First-principles data

compound & symmetry & case & theory & nearest-neighbour Ag–Se distance, charge state +1 [Å] \\
\hline
ordered Mg₀.₂₅Zn₀.₇₅Se & P4̄3m, cubic & point defect Agᵢ, alloy with ordered site occupancies & hybrid DFT (HSE06) & 2.61 \\